First-principles data

Within r²SCAN, the (111) surface of CaBe(CO3)2 (P-421m) is found to have a γ_surf of 0.43 J/m^2. As6Ge5TeZn4(100) surface (#216) was studied in r²SCAN, where its γ_surf equals 0.77 J/m^2. The (10-11) surface of ScCr2W2O3F9 (R32) was studied in r2SCAN+U (remark: may be polar), where its γ_surf equals 0.92 J/m^2. CPt3Zr5(0001) surface (#193) was studied in r²SCAN, where its γ_surf equals 1.92 J/m^2. Ge3Mn5(11-22) surface (#193) was studied in r²SCAN, where its γ_surf equals 1.20 J/m^2. Within PBEsol, CrNd3SbTb3Te(10-10) surface (#174) is found to have a γ_surf of 0.91 J/m^2. The (111) surface of Cs2LaF5 (Pnma) was studied in r²SCAN (remark: perhaps lowered by a distortion), where its γ_surf equals 0.26 J/m^2. The (101) surface of InAl4N5 (P21) was studied in r²SCAN, where its γ_surf equals 2.19 J/m^2. FeMnSi2(201) surface (#4) was studied in r²SCAN, where its γ_surf equals 1.98 J/m^2. Within r²SCAN, the (100) surface of Fe2VAl (Fm-3m) (no spin) (remark: may be polar) is found to have a γ_surf of 3.85 J/m^2. Within r²SCAN, the (01-11) surface of BaMg2P2 (P-3m1) is found to have a γ_surf of 0.52 J/m^2. GeV8W(301) surface (#88) was studied in r²SCAN, where its γ_surf equals 2.85 J/m^2.